Compound  System  Method  Remark  Smallest bond length between C of the adsorbate and Mo of the surface [angstrom]  Smallest bond length between O of the adsorbate and Mo of the surface [angstrom]  Intramolecular C–H bond length of the adsorbed species [angstrom]  Intramolecular C–O bond length of the adsorbed species [angstrom]  Intramolecular O–H bond length of the adsorbed species [angstrom]
CH2OH on Cl/Mo(110) at an Cl precoverage of 8.9 atoms/nm²  1.12 nm² cell  rev-vdW-DF2  the layer rearranges into a higher form than its reference, and a lower one may exist  2.28  2.17  1.10  1.47  0.99